Computed values

PbSnSTe (P2$_1$/m) / TM / theoretical smallest valence-to-conduction band gap at the same k-point: 0.555 eV
LiAuS$_2$ (C2/m) / HSE06 / theoretical smallest valence-to-conduction band gap at the same k-point: 1.831 eV
MgHgTe2 (P3m1), (11-20) surface, 9.2 Å film / TM / theoretical smallest valence-to-conduction band gap at the same k-point: 1.663 eV
cadmium(II) oxide, (10-10) film, thickness ≈ 13 Å, S substituted for the outermost O / HSE06 / theoretical smallest valence-to-conduction band gap at the same k-point: 0.252 eV
SnGe$_2$Si$_2$ (C2/m), (110) slab, 8.0 Å thick hydrogen-passivated film / HSE06 / theoretical smallest valence-to-conduction band gap at the same k-point: 2.257 eV / E$_{surf}$ with the bulk solid and H$_2$ molecules as reference states: 0.291 J m⁻²
Cd$_2$OTe (I$\bar{4}$2d), (110) slab, 4.1 Å thick film / HSE06 / theoretical smallest valence-to-conduction band gap at the same k-point: 2.854 eV
Ca$_2$BeN$_2$ (I4/mmm) / PBEsol / theoretical smallest valence-to-conduction band gap at the same k-point: 1.059 eV
SrGeOSe$_2$ (P2$_1$2$_1$2$_1$), (100) slab, 9.3 Å thick film / BEEF-vdW / theoretical smallest valence-to-conduction band gap at the same k-point: 1.848 eV; vs measured: bulk SrGeOSe2 (orthorhombic, P212121): band gap = 3.16 eV
Pb$_2$CdS$_3$ (Imm2), (100) slab, 10.6 Å thick film / HISS / theoretical smallest valence-to-conduction band gap at the same k-point: 1.051 eV
SnO (P212121) / HSE06 / theoretical smallest valence-to-conduction band gap at the same k-point: 1.435 eV; vs measured: SnO (P4/nmm): smallest direct gap = 2.5 eV
half-Heusler ScNiBi, (110) slab, 8.7 Å thick film / HSE06 / theoretical smallest valence-to-conduction band gap at the same k-point: 0.409 eV
Bi2O2Se (C2/c), (001) surface, 11.5 Å film / HSE06 / theoretical smallest valence-to-conduction band gap at the same k-point: 2.663 eV